Calculated properties

| compound | case | theory | remark | Bader partial charge on the reacting F atom in the transition-state structure [e] | Bader partial charge on the reacting Hf atom in the transition-state structure [e] | Bader partial charge on the reacting N atom in the transition-state structure [e] |
|---|---|---|---|---|---|---|
| TiN(111) surface with 1 ML of F at the lattice positions of the next N layer | reaction F* + Hf(NMe2)4 → NMe2* + HfF(NMe2)3 (Hf(NMe2)4 = tetrakis(dimethylamido)hafnium), simulation cell cross-section 0.93 nm² | r²SCAN+rVV10 | crowded by its periodic images; the saddle may be that of another motion | -0.77 | 2.48 | -1.13 |